Simulation summary

- monoclinic Al3Ta2 [C2/m]: r²SCAN interband ε2 (0.5 eV) 26, interband ε2 (0.75 eV) 27, interband ε2 (1 eV) 27, interband ε2 (1.25 eV) 29, interband ε2 (1.5 eV) 29, interband ε2 (2 eV) 22